Computed values

transition-state theory on optB88-vdW//r2SCAN+rVV10 predicts that the reaction BuSH → SH* + C4H9* (BuSH = butanethiol) on Co(0001), with a full layer of H in fcc hollows (0.84 nm² cell, gas at 10 Pa) (remark: r2SCAN+rVV10 missed its lab check on sticking probabilities; the product can fall back, so it assumes a further step that takes 1 s; with estimated vibrations) has a log10(r_net / s⁻¹) per site at 150 °C, competing reactions neglected of -26.4, a log10(r_net / s⁻¹) per site at 250 °C, competing reactions neglected of -24.0, a log10(r_net / s⁻¹) per site at 350 °C, competing reactions neglected of -22.4 and a log10(r_net / s⁻¹) per site at 450 °C, competing reactions neglected of -21.2.
r2SCAN+rVV10 gives polar orthorhombic (Pca21) ZrO2 with Sr on 3.12% of the cation sites and compensating vacancies on 1.56% of the O sites ((001) film at +2% biaxial strain, one quasi-random Zr31SrO63 cell, uniform polarization reversal with the polar and spacer layers swapping roles) (remark: not checked against measurements; the path passes a structure below both polar states) an energy barrier for polarization reversal of 20.8 meV per formula unit.
B2GP-PLYP-D3(BJ)//ωB97X-D3(BJ) predicts that gaseous FeCpCl(CO) (name: carbonylchloro(cyclopentadienyl)iron) (remark: the singlet is spin-contaminated, so the true gap may differ much; a ground state's spin is unsure) has an electronic energy of the singlet state with respect to the triplet state of 0.41 eV.
B2GP-PLYP-D3(BJ)//ωB97X-D3(BJ) gives e + GaH(NH2) → H + Ga(NH2)+ + 2e (dissociative ionization, gas phase) (remark: not checked against measurements) a thermochemical threshold at 0 K of 9.76 eV.
LAK on r2SCAN geometries predicts that an O atom (bonded to 1 In, 1 Ga and 1 Zn at 1.85 to 2.03 Å) in amorphous In-Ga-Zn oxide (In:Ga:Zn = 2:1:1) (defect-free, quenched sample 1) (remark: such values missed their lab check; a learned potential made the glass) has an electric quadrupole coupling constant C_Q of the O-17 nucleus of 5.01 MHz.
HSE06 on r2SCAN+rVV10 geometries predicts that polar orthorhombic (Pca21) HfO2 with Mg on 3.12% of the cation sites and compensating vacancies on 1.56% of the O sites ((111) film at 0% biaxial strain, one quasi-random Hf31MgO63 cell, uniform polarization reversal through the tetragonal structure) (remark: the tetragonal structure is distorted) has a calculated band-gap energy (at the transition state) of 5.88 eV.
r2SCAN+rVV10 gives a 4-layer stack of WSe2 in AbA BcB CaC AbA stacking (sites lettered from the bottom, anions in capitals) (remark: not checked against measurements) a CBM weight on layer 1 from the bottom of 29 %, a CBM weight on layer 2 from the bottom of 42 %, a CBM weight on layer 3 from the bottom of 24 % and a CBM weight on layer 4 from the bottom of 6 %.
harmonic transition-state theory on RPBE//rev-vdW-DF2 gives the reaction TiCpCl2* → TiCpCl* + Cl* on Si-terminated C54-TiSi2(111) a log₁₀ of the forward rate constant kf (s⁻¹) at 200 °C of 8.4, a log₁₀ of the forward rate constant kf (s⁻¹) at 300 °C of 9.1, a log₁₀ of the forward rate constant kf (s⁻¹) at 400 °C of 9.5 and a lg(k_rev/s⁻¹) at 300 °C, site-normalised, unit coverages of 9.2.
harmonic transition-state theory on RPBE//rev-vdW-DF2 gives detachment of the CCHCHCHCH ring from W(cyclo[CCHCHCHCH])* on W(110), with both the ring and W remaining adsorbed (remark: no saddle, and the path may rise further) a log₁₀ of the forward rate constant kf (s⁻¹) at 200 °C of 7.5, a log₁₀ of the forward rate constant kf (s⁻¹) at 300 °C of 8.3, a log₁₀ of the forward rate constant kf (s⁻¹) at 400 °C of 8.9 and a lg(k_rev/s⁻¹) at 300 °C, site-normalised, unit coverages of 8.5.
rev-vdW-DF2 predicts that stepped Rh(211) with one Rh atom at a depth of 4.5 Å replaced by Br (remark: this method missed its lab check on pure metals) has a substitution energy of Br for Rh (Br referenced to gas-phase HBr minus ½ H2, Rh to solid Rh) of 3.17 eV.
DFT-r2SCAN gives an O atom (bonded to 3 Zn; 3.95 Å from the defect) at interstitial H (charge +1; as a hydroxyl; nearest metals Zn at 2.5 Å, Zn at 2.5 Å, Zn at 2.7 Å, Zn at 2.9 Å and Zn at 3.2 Å) in amorphous oxide of Ga and Zn in the atomic ratio 1:2 (remark: not checked against measurements; a learned potential made the glass; includes a lasting rearrangement of the glass; without the cell's charged background, about 0.2 eV higher per unit of positive charge; with the core hole its sign may differ) an O 1s XPS binding energy shift (initial-state approximation) referenced to the mean of all O sites in the defect-free film of -0.52 eV and an O 1s binding energy shift in the initial-state approximation, relative to the same atom without the defect of 0.12 eV.
r2SCAN+rVV10//rev-vdW-DF2 predicts that the reaction RuH2(PF3)4(g) + 1/2 O2(g) → Ru(s) + 4 PF3(g) + H2O(g) (remark: this method missed its lab check, putting depositions too far uphill) has a ΔEel for the reaction of 0.70 eV, a free energy change of the reaction at 200 °C, 1 bar of each gas of -2.03 eV, a free energy change of the reaction at 300 °C, 1 bar of each gas of -2.58 eV and a free energy change of the reaction at 400 °C, 1 bar of each gas of -3.11 eV.